1. strontium hydride chloride (SrHCl) in P4/nmm: r2SCAN u_rms,∥c(Sr, 298 K) 0.105 Å, Sr RMS displacement ⊥ c at 298 K 0.092 Å, u_rms,∥c(H, 298 K) 0.156 Å, H RMS displacement ⊥ c at 298 K 0.155 Å, u_rms,∥c(Cl, 298 K) 0.114 Å, Cl RMS displacement ⊥ c at 298 K 0.112 Å
2. K2TiF5 in Pnma: r2SCAN+U square root of the a-axis mean-square displacement of K at 298 K 0.123 Å, rms displacement of K along the b axis at 298 K 0.142 Å, u_rms,∥c(K, 298 K) 0.145 Å, square root of the a-axis mean-square displacement of Ti at 298 K 0.099 Å, rms displacement of Ti along the b axis at 298 K 0.085 Å, u_rms,∥c(Ti, 298 K) 0.096 Å
3. MgCd4O5 in I4/m: r2SCAN u_rms,∥c(Mg, 298 K) 0.117 Å, Mg RMS displacement ⊥ c at 298 K 0.078 Å, u_rms,∥c(Cd, 298 K) 0.074 Å, Cd RMS displacement ⊥ c at 298 K 0.077 Å, u_rms,∥c(O, 298 K) 0.093 Å, O RMS displacement ⊥ c at 298 K 0.085 Å
4. vanadyl hydroxide (VO(OH)2) in C2/c: r2SCAN+U+rVV10 square root of the a-axis mean-square displacement of V at 298 K 0.073 Å, rms displacement of V along the b axis at 298 K 0.066 Å, u_rms,∥c(V, 298 K) 0.064 Å, square root of the a-axis mean-square displacement of O at 298 K 0.093 Å, rms displacement of O along the b axis at 298 K 0.080 Å, u_rms,∥c(O, 298 K) 0.086 Å
5. Ca2TaN3 in Cmc21: r2SCAN square root of the a-axis mean-square displacement of Ca at 298 K 0.082 Å, rms displacement of Ca along the b axis at 298 K 0.081 Å, u_rms,∥c(Ca, 298 K) 0.085 Å, square root of the a-axis mean-square displacement of Ta at 298 K 0.066 Å, rms displacement of Ta along the b axis at 298 K 0.059 Å, u_rms,∥c(Ta, 298 K) 0.075 Å
6. Mg4Sb2O9 in P-3c1: r2SCAN u_rms,∥c(Mg, 298 K) 0.072 Å, Mg RMS displacement ⊥ c at 298 K 0.068 Å, u_rms,∥c(Sb, 298 K) 0.051 Å, Sb RMS displacement ⊥ c at 298 K 0.053 Å, u_rms,∥c(O, 298 K) 0.071 Å, O RMS displacement ⊥ c at 298 K 0.068 Å
7. SnBrCl in Pnma: r2SCAN+rVV10 square root of the a-axis mean-square displacement of Sn at 298 K 0.149 Å, rms displacement of Sn along the b axis at 298 K 0.163 Å, u_rms,∥c(Sn, 298 K) 0.174 Å, square root of the a-axis mean-square displacement of Br at 298 K 0.164 Å, rms displacement of Br along the b axis at 298 K 0.142 Å, u_rms,∥c(Br, 298 K) 0.150 Å
8. K2NaGaAs2 in Ibam: r2SCAN+rVV10 square root of the a-axis mean-square displacement of Ga at 298 K 0.109 Å, rms displacement of Ga along the b axis at 298 K 0.112 Å, u_rms,∥c(Ga, 298 K) 0.100 Å, square root of the a-axis mean-square displacement of As at 298 K 0.112 Å, rms displacement of As along the b axis at 298 K 0.119 Å, u_rms,∥c(As, 298 K) 0.103 Å
9. ordered Ba0.25Ca0.75Se in P63/mmc: r2SCAN+rVV10 u_rms,∥c(Ba, 298 K) 0.099 Å, Ba RMS displacement ⊥ c at 298 K 0.092 Å, u_rms,∥c(Ca, 298 K) 0.096 Å, Ca RMS displacement ⊥ c at 298 K 0.097 Å, u_rms,∥c(Se, 298 K) 0.092 Å, Se RMS displacement ⊥ c at 298 K 0.094 Å
10. BaNdCuO2(BO3) in P4bm: r2SCAN u_rms,∥c(B, 298 K) 0.075 Å, B RMS displacement ⊥ c at 298 K 0.074 Å, u_rms,∥c(O, 298 K) 0.101 Å, O RMS displacement ⊥ c at 298 K 0.087 Å
11. LiAl(PO4)(OH) in P-1: r2SCAN square root of the a-axis mean-square displacement of Li at 298 K 0.107 Å, rms displacement of Li along the b axis at 298 K 0.097 Å, u_rms,∥c(Li, 298 K) 0.140 Å, square root of the a-axis mean-square displacement of Al at 298 K 0.063 Å, rms displacement of Al along the b axis at 298 K 0.061 Å, u_rms,∥c(Al, 298 K) 0.060 Å
12. lead bismuth niobate (PbBi2Nb2O9) in Cmc21: r2SCAN square root of the a-axis mean-square displacement of Pb at 298 K 0.102 Å, rms displacement of Pb along the b axis at 298 K 0.108 Å, u_rms,∥c(Pb, 298 K) 0.090 Å, square root of the a-axis mean-square displacement of Bi at 298 K 0.103 Å, rms displacement of Bi along the b axis at 298 K 0.091 Å, u_rms,∥c(Bi, 298 K) 0.100 Å
13. V2Te9 in C2/c: r2SCAN+rVV10 square root of the a-axis mean-square displacement of V at 298 K 0.112 Å, rms displacement of V along the b axis at 298 K 0.121 Å, u_rms,∥c(V, 298 K) 0.117 Å, square root of the a-axis mean-square displacement of Te at 298 K 0.141 Å, rms displacement of Te along the b axis at 298 K 0.148 Å, u_rms,∥c(Te, 298 K) 0.139 Å
14. Nb3SBr7 in P3m1: r2SCAN+rVV10 u_rms,∥c(Nb, 298 K) 0.102 Å, Nb RMS displacement ⊥ c at 298 K 0.080 Å, u_rms,∥c(S, 298 K) 0.099 Å, S RMS displacement ⊥ c at 298 K 0.093 Å, u_rms,∥c(Br, 298 K) 0.118 Å, Br RMS displacement ⊥ c at 298 K 0.100 Å
15. SrPdIn in Pnma: r2SCAN square root of the a-axis mean-square displacement of In at 298 K 0.107 Å, rms displacement of In along the b axis at 298 K 0.105 Å, u_rms,∥c(In, 298 K) 0.100 Å
16. LaAsO3 in P21/c: r2SCAN square root of the a-axis mean-square displacement of La at 298 K 0.085 Å, rms displacement of La along the b axis at 298 K 0.069 Å, u_rms,∥c(La, 298 K) 0.078 Å, square root of the a-axis mean-square displacement of As at 298 K 0.078 Å, rms displacement of As along the b axis at 298 K 0.072 Å, u_rms,∥c(As, 298 K) 0.076 Å
17. CsLa2CuTeS3 in Cmcm: r2SCAN+rVV10 square root of the a-axis mean-square displacement of Cs at 298 K 0.142 Å, rms displacement of Cs along the b axis at 298 K 0.130 Å, u_rms,∥c(Cs, 298 K) 0.125 Å, square root of the a-axis mean-square displacement of La at 298 K 0.083 Å, rms displacement of La along the b axis at 298 K 0.094 Å, u_rms,∥c(La, 298 K) 0.092 Å
18. Rb5TlCl6 in C2/m: r2SCAN+rVV10 square root of the a-axis mean-square displacement of Rb at 298 K 0.167 Å, rms displacement of Rb along the b axis at 298 K 0.168 Å, u_rms,∥c(Rb, 298 K) 0.168 Å, square root of the a-axis mean-square displacement of Tl at 298 K 0.175 Å, rms displacement of Tl along the b axis at 298 K 0.176 Å, u_rms,∥c(Tl, 298 K) 0.175 Å
19. Ba3Zr2TiO9 in P-3m1: r2SCAN u_rms,∥c(O, 298 K) 0.086 Å, O RMS displacement ⊥ c at 298 K 0.086 Å
20. Rb2AgVSe4 in Fddd: r2SCAN+rVV10 square root of the a-axis mean-square displacement of Rb at 298 K 0.200 Å, rms displacement of Rb along the b axis at 298 K 0.189 Å, u_rms,∥c(Rb, 298 K) 0.157 Å, square root of the a-axis mean-square displacement of Ag at 298 K 0.114 Å, rms displacement of Ag along the b axis at 298 K 0.177 Å, u_rms,∥c(Ag, 298 K) 0.213 Å
21. α-Na2PtO3 in C2/c: r2SCAN square root of the a-axis mean-square displacement of Na at 298 K 0.094 Å, rms displacement of Na along the b axis at 298 K 0.096 Å, u_rms,∥c(Na, 298 K) 0.095 Å, square root of the a-axis mean-square displacement of Pt at 298 K 0.053 Å, rms displacement of Pt along the b axis at 298 K 0.053 Å, u_rms,∥c(Pt, 298 K) 0.060 Å
22. Na2Co(HPO3)2 in P212121: r2SCAN+U square root of the a-axis mean-square displacement of H at 298 K 0.180 Å, rms displacement of H along the b axis at 298 K 0.161 Å, u_rms,∥c(H, 298 K) 0.139 Å, square root of the a-axis mean-square displacement of P at 298 K 0.082 Å, rms displacement of P along the b axis at 298 K 0.087 Å, u_rms,∥c(P, 298 K) 0.085 Å
23. MgCrV(PO4)2F2 in P-1: r2SCAN+U square root of the a-axis mean-square displacement of V at 298 K 0.075 Å, rms displacement of V along the b axis at 298 K 0.061 Å, u_rms,∥c(V, 298 K) 0.065 Å, square root of the a-axis mean-square displacement of P at 298 K 0.059 Å, rms displacement of P along the b axis at 298 K 0.063 Å, u_rms,∥c(P, 298 K) 0.066 Å
24. YBiMg2O6 in R3: r2SCAN u_rms,∥c(Y, 298 K) 0.073 Å, Y RMS displacement ⊥ c at 298 K 0.068 Å, u_rms,∥c(Bi, 298 K) 0.060 Å, Bi RMS displacement ⊥ c at 298 K 0.056 Å, u_rms,∥c(Mg, 298 K) 0.080 Å, Mg RMS displacement ⊥ c at 298 K 0.073 Å
25. tetragonal Mn3Ge: r2SCAN u_rms,∥c(Mn, 298 K) 0.071 Å, Mn RMS displacement ⊥ c at 298 K 0.067 Å, u_rms,∥c(Ge, 298 K) 0.071 Å, Ge RMS displacement ⊥ c at 298 K 0.067 Å
26. Sr5Mn3O12F in P63/m: r2SCAN+U u_rms,∥c(F, 298 K) 0.208 Å, F RMS displacement ⊥ c at 298 K 0.106 Å
27. Ca2Hf3O8 in C2/m: r2SCAN square root of the a-axis mean-square displacement of O at 298 K 0.080 Å, rms displacement of O along the b axis at 298 K 0.078 Å, u_rms,∥c(O, 298 K) 0.080 Å
28. BaIrIn2 in Cmcm: r2SCAN square root of the a-axis mean-square displacement of In at 298 K 0.092 Å, rms displacement of In along the b axis at 298 K 0.115 Å, u_rms,∥c(In, 298 K) 0.093 Å
29. Sr2Np2O7 in P21/m: r2SCAN square root of the a-axis mean-square displacement of O at 298 K 0.095 Å, rms displacement of O along the b axis at 298 K 0.098 Å, u_rms,∥c(O, 298 K) 0.092 Å
30. trigonal potassium fluorogermanate: r2SCAN u_rms,∥c(K, 298 K) 0.153 Å, K RMS displacement ⊥ c at 298 K 0.128 Å, u_rms,∥c(Ge, 298 K) 0.116 Å, Ge RMS displacement ⊥ c at 298 K 0.096 Å, u_rms,∥c(F, 298 K) 0.149 Å, F RMS displacement ⊥ c at 298 K 0.133 Å
31. SrMg5P4 in P-3m1: r2SCAN u_rms,∥c(Sr, 298 K) 0.089 Å, Sr RMS displacement ⊥ c at 298 K 0.089 Å, u_rms,∥c(Mg, 298 K) 0.104 Å, Mg RMS displacement ⊥ c at 298 K 0.106 Å, u_rms,∥c(P, 298 K) 0.086 Å, P RMS displacement ⊥ c at 298 K 0.088 Å
32. Tl6SCl4 in P4/mnc: r2SCAN+rVV10 u_rms,∥c(Tl, 298 K) 0.172 Å, Tl RMS displacement ⊥ c at 298 K 0.177 Å, u_rms,∥c(S, 298 K) 0.121 Å, S RMS displacement ⊥ c at 298 K 0.139 Å, u_rms,∥c(Cl, 298 K) 0.180 Å, Cl RMS displacement ⊥ c at 298 K 0.172 Å